First-principles data

r²SCAN predicts that the cadmium scandium tin oxide CdSc2SnO6 (R3, #146) (uniaxially strained by -1% along [0001]) has a strong-absorption onset (α = 10 μm⁻¹) of 4.494 eV, a R(589 nm) of 12.80 %, a refractive index n (λ = 589 nm) of 2.115, an optical constant k at λ = 589 nm of 0.000, a refractive index n (λ = 193 nm) of 2.526 and an optical constant k at λ = 193 nm of 1.299.
r²SCAN predicts that the cadmium zinc telluride Cd3Zn2Te5 (Cm, #8) (+1.6% (100) biaxial strain) has a strain energy of 3.321 meV atom⁻¹ and an average in-plane normal stress (+ tensile, − compressive) of 1.107 GPa.